Simulation summary

Lu3Ag2AuO6 (space group C2/m) by r2SCAN → formation enthalpy -2.5 eV/atom
Pr2BiN (space group P4/nmm) by r²SCAN+rVV10 → formation enthalpy -1.4 eV/atom
trigonal Sn$_2$GeSe$_3$ (space group P3m1, #156) by r²SCAN+rVV10 → formation enthalpy -0.3 eV/atom
cubic CsKI$_2$ (space group Fm$\bar{3}$m, #225) by r²SCAN+rVV10 → formation enthalpy -1.7 eV/atom